Calculated properties

r²SCAN+rVV10 run on BCl3 adsorbed on bare β-Ga2O3(010), coverage 0.73 per nm², intact (remark: the surface is metastable, as it has a lower form; at best metastable, as a reacted form is lower in r2SCAN+rVV10) finished: closest bonding distance of adsorbate Cl to surface Ga = 2.37 Å, closest bonding distance of adsorbate B to surface O = 1.40 Å, largest Δd(B-Cl) on adsorption = 0.253 Å
r²SCAN+rVV10 run on HCl on a GaAs(110) slab terminated by one OH per top Ga atom and one H per top As atom, coverage 0.74 per nm², reacted: split into Cl (on Ga) and OH2 (with OH from the surface, unbound), 1 Cl-H bond opened (remark: the surface is metastable, as it has a lower form) finished: closest bonding distance of adsorbate Cl to surface Ga = 2.20 Å, closest bonding distance of adsorbate H to surface O = 0.96 Å
r²SCAN+rVV10 run on clean GaN(101̄0) with adsorbed MoO₂Cl₂, coverage 1.01 per nm², intact (remark: partly dissociated, with a bond stretched by over 18%; at best metastable, as a reacted form is lower in r2SCAN+rVV10) finished: closest bonding distance of adsorbate Cl to surface Ga = 2.27 Å, closest bonding distance of adsorbate Mo to surface N = 1.95 Å, closest bonding distance of adsorbate O to surface Ga = 1.91 Å, largest Δd(Mo-Cl) on adsorption = 0.461 Å, largest Δd(Mo-O) on adsorption = 0.129 Å